Simulation summary

monoclinic Li2VO3 (No. 12) was studied in derived from harmonic phonons (r2SCAN+U, with PBEsol+U's Born charges), where its harmonic heat capacity per volume at 298 K by r2SCAN+U equals 3.58 MJ/(m³·K).

tetragonal CsLi2TlBr4 (No. 115) was studied in the Bethe-Salpeter equation (on r2SCAN's bands), where its binding energy of the lowest singlet exciton by the Bethe-Salpeter equation equals 0.731 eV, its height of the first bright exciton above the lowest singlet equals 0.000 meV, its total oscillator strength of the first bright exciton equals 3.90 per nm³ and its height of the lowest singlet exciton above the lowest triplet equals 199.7 meV.

Within DFT (r2SCAN), orthorhombic CuPSe (No. 36) is found to have a volume of 19.3 Å³/atom.

Within DFT (r2SCAN), hexagonal YAlO3 is found to have a density of 4.63 g/cm³, an energy above competing phases of 113 meV/atom and a cohesive energy of 6.77 eV/atom. As measured, YAlO3 (perovskite, Pnma) has a density of 5.37 g/cm³ (single crystal).

Within hybrid DFT (HSE06), orthorhombic InAlP2S8 (No. 16) is found to have a calculated least direct gap of 3.58 eV.

hexagonal Nd2Zn3P4 (No. 194) was studied in r2SCANh (remark: 4f levels left out), where its calculated least direct gap equals 1.38 eV.

rhombohedral In3SbTe3 (No. 160) (temperature: 300, bands: hse06, carriers: holes, doping: 19) was studied in strained cells' levels (r2SCAN, without spin-orbit coupling), where its holes' deformation potential equals 2.2 eV.

CaTiN2 (P4/nmm) was studied in DFT (r2SCAN), where its holes' distance to the next band at their edge equals 0.00 eV, its electrons' least distance to the next band, among the states near their edge equals 1.74 eV, its holes' least distance to the next band, among the states near their edge equals 0.00 eV and its mean mass of the heavier carrier equals 0.58 mₑ.

Within r2SCAN+rVV10, orthorhombic SbF3 (No. 19) is found to have a density of 4.82 g/cm³, an energy above competing phases of 17 meV/atom and a cohesive energy of 3.86 eV/atom. Measurements on SbF3 (Ama2) find a density of 4.38 g/cm³ and a cohesive energy of 3.66 eV per atom (heats of formation).

LiCaHg (P-6m2) was studied in DFT (PBEsol), where its net magnetic moment equals 0.00 μB/atom.

Mg2Pd2In (P4/mbm) was studied in DFT (PBEsol), where its rise of pressure for each kelvin at fixed volume and 300 K by PBEsol equals 3.95 MPa/K.

Within hybrid DFT (HSE06), tetragonal Zn5Sb2Br4 (No. 82) is found to have a calculated least direct gap of 2.67 eV.